Computed values

We ran ωB97M-V//ωB97X-D3(BJ) on the gas-phase ligand-exchange reaction AlF₃ + AlH₃ → AlHF₂ + AlH₂F (remark: not checked against measurements) and found that its 298 K reaction enthalpy is -25.0 kJ mol⁻¹, its ΔrG(100 °C, 1 bar) is -32.8 kJ mol⁻¹, its ΔrG(200 °C, 1 bar) is -34.8 kJ mol⁻¹, its ΔrG(300 °C, 1 bar) is -36.9 kJ mol⁻¹ and its ΔrG(400 °C, 1 bar) is -38.9 kJ mol⁻¹.

We ran PBE0-D3(BJ)//ωB97X-D3(BJ) on the gas-phase reaction Al(CH3)3 + Si(O)(OSiH3)3 → Al(CH2)(CH3)2 + Si(OH)(OSiH3)3 (second reactant: a molecular model of a non-bridging oxygen, which is an Si-O radical; surface modeled: silica) (remark: not checked against measurements; the pair has a much lower bound form, so the molecule may stay on the site instead) and found that its 298 K reaction enthalpy is -94.9 kJ mol⁻¹.

We ran PW6B95-D3(BJ)//ωB97X-D3(BJ) on the gas-phase silylation MoCp(CO)2(NO) + SiH4 → Mo(SiH3)(CO)2(NO) + CpH (remark: not checked against measurements) and found that its 298 K reaction enthalpy is 265.4 kJ mol⁻¹.

We ran ωB97M(2)//PBE0-D3(BJ) on the gas-phase reaction GeH3(NiPr2) → GeH3(NHiPr) + propene (remark: not checked against measurements) and found that its ΔH_298K for the reaction is 63.6 kJ mol⁻¹.

When the gas-phase reaction Sc(OiPr)3 → Sc(OH)(OiPr)2 + propene is calculated with ωB97M(2)//PBE0-D3(BJ) (remark: not checked against measurements), the ΔH_298K for the reaction is 67.8 kJ mol⁻¹.

When the gas-phase reaction Si(OEt)4 → Si(OH)(OEt)3 + C2H4 is calculated with PBE0-D3(BJ) (remark: not checked against measurements), the ΔH_298K for the reaction is 69.8 kJ mol⁻¹ and the ΔS_rxn at 298 K and 1 bar is 179 J/(mol K).

When the gas-phase reaction CH3CHCHCCH → CH3CCCCH + H2 is calculated with CCSD(T)//PBE0-D3(BJ) (remark: not checked against measurements), the ΔH_298K of reaction is 161.4 kJ mol⁻¹.

When the gas-phase reaction Zn(iPr)2 + H2O → Zn(iPr)(OH) + C3H8 is calculated with ωB97M-V//PBE0-D3(BJ) (remark: not checked against measurements), the ΔH_298K for the reaction is -84.5 kJ mol⁻¹, the ΔG (298 K, 1 bar) is -91 kJ mol⁻¹, the ΔG (500 K, 1 bar) is -97 kJ mol⁻¹ and the ΔG (700 K, 1 bar) is -102 kJ mol⁻¹.

We ran PBE0-D3(BJ)//ωB97X-D3(BJ) on the gas-phase oxidative addition of CH₄ to RhCl(PF₃) to form RhH(CH₃)Cl(PF₃) (remark: the same calculation in ωB97M-V missed its lab check on transition metals' reaction enthalpies) and found that its 298 K reaction enthalpy is -55.2 kJ mol⁻¹.

When the gas-phase reaction Hf(CH3)2Cp2 + cyclo[NHSiH2NHSiH2] → Hf(NHSiH2NHSiH2(cyclo[CHCHCHCHCH]))(CH3)2Cp (second reactant: a molecular model of a silazane ring of two Si; surface modeled: silicon nitride) is calculated with ωB97M-V//ωB97X-D3(BJ) (remark: not checked against measurements; the new group bends back onto the metal, which a surface may not allow; a structure keeps a stray imaginary mode), the 298 K reaction enthalpy is 7.4 kJ mol⁻¹, the ΔrG(100 °C, 1 bar) is 69.3 kJ mol⁻¹, the ΔrG(200 °C, 1 bar) is 87.2 kJ mol⁻¹, the ΔrG(300 °C, 1 bar) is 105.0 kJ mol⁻¹ and the ΔrG(400 °C, 1 bar) is 122.9 kJ mol⁻¹.

When the gas-phase reaction Al(CH3CH(CH2)CH3)3 → AlH(CH3CH(CH2)CH3)2 + CH3C(CH2)CH3 is calculated with CCSD(T)//PBE0-D3(BJ) (remark: the same calculation in ωB97M-V missed its lab check), the ΔH_298K of reaction is 103.5 kJ mol⁻¹.

We ran PW6B95-D3(BJ)//ωB97X-D3(BJ) on the gas-phase reaction HN(CH3)2 + Si(O)(OSiH3)2 → Si(OH)(OSiH3)2(N(CH3)2) (second reactant: a molecular model of a silanone, which is an Si=O; surface modeled: silica) (remark: not checked against measurements) and found that its 298 K reaction enthalpy is -253.4 kJ mol⁻¹.

When the gas-phase reaction BH2N(C(CH3)(NCH(CH3)2))(CH(CH3)2) → CH3CH(CH3)NC(CH3)NC(CH3)CH3 + BH3 is calculated with ωB97M(2)//PBE0-D3(BJ) (remark: not checked against measurements), the ΔH_298K of reaction is 234.4 kJ mol⁻¹.

We ran r²SCAN-D4//ωB97X-D3(BJ) on the gas-phase ligand-exchange reaction Ni(CH₂CHCH₂)₂ + AlH₃ → NiH(CH₂CHCH₂) + AlH₂(CH₂CHCH₂) (remark: not checked against measurements) and found that its 298 K reaction enthalpy is 125.5 kJ mol⁻¹.

When the gas-phase reaction SiI2(CH3)2 → SiI2CH3 + CH3 is calculated with r²SCAN+rVV10//PBE0-D3(BJ) (remark: not checked against measurements), the ΔH_298K of reaction is 338.7 kJ mol⁻¹.

When the gas-phase reaction Ti(NMe2)3(OEt) → TiH(NMe2)3 + MeCHO is calculated with PBE0-D3(BJ) (remark: not checked against measurements), the ΔH_298K for the reaction is 229.6 kJ mol⁻¹ and the ΔS_rxn at 298 K and 1 bar is 160 J/(mol K).

When the gas-phase reaction SiHBr3 → SiBr3 + H is calculated with PBE0-D3(BJ) (remark: not checked against measurements), the ΔH_298K of reaction is 347.8 kJ mol⁻¹ and the ΔS_rxn (298 K, 1 bar) is 120 J/(mol K).

We ran PBE0-D3(BJ) on the gas-phase reaction Sb(iPr)3 → SbH(iPr)2 + propene (remark: not checked against measurements) and found that its ΔH_298K for the reaction is 101.1 kJ mol⁻¹ and its ΔS_rxn at 298 K and 1 bar is 183 J/(mol K).

We ran PBE0-D3(BJ)//ωB97X-D3(BJ) on the gas-phase abstraction Ir(MeCp)(chd) + H → Ir(cyclo[C(CH2)CHCHCHCH])(chd) + H2 (chd: 1,3-cyclohexadiene) (remark: the same calculation in ωB97M-V missed its lab check on transition metals' reaction enthalpies) and found that its 298 K reaction enthalpy is -43.5 kJ mol⁻¹.

When the gas-phase reaction AlH2F → AlH + HF is calculated with rev-vdW-DF2//PBE0-D3(BJ) (remark: the same calculation in ωB97M-V missed its lab check), the ΔH_298K of reaction is 294.2 kJ mol⁻¹.

We ran ωB97M-V//PBE0-D3(BJ) on the gas-phase reaction HfCl3(NMe2) → HfHCl3 + MeN=CH2 (remark: not checked against measurements) and found that its ΔH_298K for the reaction is 225.2 kJ mol⁻¹, its ΔG (298 K, 1 bar) is 177 kJ mol⁻¹, its ΔG (500 K, 1 bar) is 143 kJ mol⁻¹ and its ΔG (700 K, 1 bar) is 108 kJ mol⁻¹.

When the gas-phase protolysis Nb((CH3)3CN)(N(CH3)2)3 + HCOOH → Nb((CH3)3CN)(N(CH3)2)2(HCOO) + HN(CH3)2 is calculated with r²SCAN-D4//ωB97X-D3(BJ) (remark: the same calculation in ωB97M-V missed its lab check on transition metals' reaction enthalpies), the 298 K reaction enthalpy is -87.9 kJ mol⁻¹.

We ran optB88-vdW//PBE0-D3(BJ) on the gas-phase reaction cyclo[CH2CH2CH2CH2CH2CH2CHCH] → cyclo[CH2CH2CH2CH2CHCHCHCH] + H2 (remark: not checked against measurements) and found that its ΔH_298K of reaction is 72.8 kJ mol⁻¹.

We ran PBE0-D3(BJ) on the gas-phase reaction Rh(MeCp)(chd) + H2 → RhH(chd) + MeCpH (chd: 1,3-cyclohexadiene) (remark: not checked against measurements) and found that its ΔH_298K for the reaction is 235.7 kJ mol⁻¹ and its ΔS_rxn at 298 K and 1 bar is 81 J/(mol K).